Computed values

compound  case  theory  remark  result
non-crystalline In–Ga–Zn oxide with [In]:[Ga]:[Zn] = 2:1:1  O atom (of those within 4 Å) whose 1s level changes most at an O vacancy holding one H (charge -1; with two electrons trapped on metals)  HSE06 on r2SCAN geometries  such values missed their lab check; a learned potential made the glass; most sites may ionize in a larger cell; some sites aren't minima in HSE06; some sites include a lasting rearrangement of the glass; most sites are probably less stable than at charge +1  size of the quadrupole coupling C_Q of ¹⁷O (mean over 17 sites) 4.31 MHz; size of the quadrupole coupling C_Q of ¹⁷O (lowest of 17 sites) 1.77 MHz; size of the quadrupole coupling C_Q of ¹⁷O (highest of 17 sites) 6.36 MHz; scatter (1σ) of the size of the quadrupole coupling C_Q of ¹⁷O (over 17 sites) 1.43 MHz; size of the quadrupole coupling C_Q of ¹⁷O (mean over the 4 sites where it's bonded to 2 In and 1 Ga) 5.24 MHz; size of the quadrupole coupling C_Q of ¹⁷O (mean over the 3 sites where it's bonded to 3 In) 5.57 MHz
non-crystalline In–Ga–Zn oxide with [In]:[Ga]:[Zn] = 3:1:1  hydroxyl's O at interstitial H (charge +1)  LAK on r2SCAN geometries  such values missed their lab check; a learned potential made the glass; some sites include a lasting rearrangement of the glass  size of the quadrupole coupling C_Q of ¹⁷O (mean over 16 sites) 5.79 MHz; size of the quadrupole coupling C_Q of ¹⁷O (lowest of 16 sites) 3.93 MHz; size of the quadrupole coupling C_Q of ¹⁷O (highest of 16 sites) 7.31 MHz; scatter (1σ) of the size of the quadrupole coupling C_Q of ¹⁷O (over 16 sites) 0.99 MHz